DFT results

| formula | space group | case | method | remark | result |
|---|---|---|---|---|---|
| cubic Y$_{2}$O$_{3}$ | #206 | Hf-O pair (Hf$_\text{Y}$–O$_\text{i}$), charge -1, C1 symmetry, local vibrational mode: the highest of 3, mainly a stretch of Hf-O | DFT (r2SCAN) | - | kinetic energy distribution (KED) fraction for the O atom in the defect 0.36; fraction of the mode's kinetic energy on one O atom 2.53 Å from the defect O atom 0.26; fraction of the mode's kinetic energy on one O atom 2.58 Å from the defect O atom 0.17; fraction of the mode's kinetic energy on one O atom 2.49 Å from the defect O atom 0.06; vibration angle of the defect's O atom from a ⟨111⟩ direction 9 ° |
| (001)-oriented anatase TiO$_{2}$ after surface hydroxylation (4.7 × 10¹⁴ terminal OH groups/cm²) | - | O atom (in C3H9O3Ti; bonded to C and Ti, and to Ti of the surface) of the adsorbed product of the step O-H* + Ti(OMe)4 → O-Ti(OMe)3* + MeOH, at a coverage of 0.78/nm² | r2SCAN ΔSCF on r2SCAN+rVV10 geometries | its lab check passed, but had no case like this; the real surface's full reconstruction is left out; the product may have lower forms | O 1s core ionization energy (relative to the vacuum level of the surface with no adsorbate, calibrated using one experimental peak) 537.20 eV; ΔE$_{B}$(O 1s) relative to the substrate line 1.55 eV; O 1s core-level shift excluding final-state screening, relative to the same line of the substrate 0.55 eV; relaxation contribution to the O 1s chemical shift with respect to the substrate peak 1.00 eV |
| electrode reaction [Cu(HO$_{2}$)(H$_{2}$O$_{2}$)(O$_{2}$)(H$_{2}$O)](aq) + e⁻ → [Cu(HO$_{2}$)$_{3}$(H$_{2}$O)]⁻(aq) | - | ligand, in any protonation state: peroxide | ωB97M-V/C-PCM//B3LYP-D4 with no outer waters and a literature proton hydration energy | the same calculation in ωB97M-V/SMD missed its lab check; a ligand is largely a radical, so the oxidation state is only formal | standard potential E° vs. SHE 0.52 V |
| hafnium carbide (HfC) | #225 | Mo interstitial (Mo$_\text{i}$) | RPBE on r2SCAN geometries | not checked against measurements | E$_{sol}$(Mo) vs. bulk Mo 9.38 eV |